Simulation summary

r²SCAN+rVV10 run on HfO2 in the tetragonal P42/nmc structure with La replacing 12.5% of the cations and F replacing 6.25% of the anions, fully relaxed, single Hf28La4O60F4 SQS (remark: the tetragonal cell is distorted, and is tetragonal only on average) finished: mean Born dynamical charge of La = 4.19 e, mean Born dynamical charge of Hf = 5.20 e, mean Born dynamical charge of O = -2.60 e, mean Born dynamical charge of F = -1.55 e
r²SCAN+rVV10 run on HfO2, tetragonal, S.G. P42/nmc, cation sites 12.5% La and 6.25% Mo, fully relaxed, single Hf26La4Mo2O64 SQS (remark: the tetragonal cell is distorted, and is tetragonal only on average) finished: mean Born dynamical charge of La = 4.28 e, mean Born dynamical charge of Hf = 5.26 e, mean Born dynamical charge of Mo = 6.16 e, mean Born dynamical charge of O = -2.60 e